Calculated properties

| Compound | Symmetry | System | Functional | Remark | Result |
|---|---|---|---|---|---|
| Sn2Ni2NbY | R3m | - | DFT (LDA) | - | calculated widest gap near the Fermi level 0.400 eV; calculated gap between filled and empty levels 0.400 eV |
| Ru3RhAl4 | P4/mmm | (110) surface, 8.4 Å film | SOGGA | doubtful: it includes the strain energy of another functional's geometry | surface energy 2.7 J/m² |
| TiZrI4 | - | Vac(I)^× (site 2 of 4) in a sheet, 36-atom cell, from the pure elements | r2SCAN+D3(BJ)-ATM | doubtful: it includes the strain energy of another functional's geometry | defect formation energy 2.8 eV |
| Pt2Sn2HfS10 | P3m1 | Cu(i)^×, 45-atom cell, from the pure elements | DFT (LDA) | doubtful: it includes the strain energy of another functional's geometry | defect formation energy 0.2 eV |
| Al2CuIr2MnZr2 | P-4m2 | Pt(Ir) (site 1 of 2), 1 in 8 | DFT (LDA) | - | density of states within about 0.4 eV of the Fermi level 0.508 states/eV per atom |
| Mo2WSe3Te3 | Cm | two-dimensional crystal, 1 layer | HSE06+D3 | - | mean distance to the nearest neighbour 2.573 Å; height between the outermost atoms 3.792 Å; lattice constant a 3.378 Å; lattice constant b 17.49 Å |
| Ga4InAs5 | I-4m2 | - | hybrid DFT (HSE06) | - | lattice constant a 4.076 Å; lattice constant c 28.89 Å; density 5.317 g/cm³; mean distance to the nearest neighbour 2.484 Å; shortest distance between two atoms 2.467 Å |
| Cd2Au4Ca | I4/mmm | - | hybrid DFT (HSE06) | doubtful: it includes the strain energy of another functional's geometry | energy of formation -0.4 eV per atom |
| Ga2S2Te | I41md | - | hybrid DFT (HSE06) | - | calculated widest gap near the Fermi level 3.091 eV; calculated gap between filled and empty levels 3.091 eV |
| Sc2Ge | P4/nmm | (100) facet, 10.1 Å film | hybrid DFT (HSE06) | doubtful: it includes the strain energy of another functional's geometry | surface energy 1.4 J/m² |
| Ni3PtGeSi3 | R3 | Sb(Ge), 1 in 4 | DFT (PBEsol) | - | substitution energy 0.2 eV |
| Hf5In | P4/mmm | (110) surface, 4.4 Å film | DFT (r2SCAN) | - | density of states within about 0.2 eV of the Fermi level 0.977 states/eV per atom |